USbSe (P4/nmm): theory against experiment

Lattice constant c. Calculations give 8.439 Å with GGA-PBEsol. Experiment gives 8.681 Å (ZrSiS type).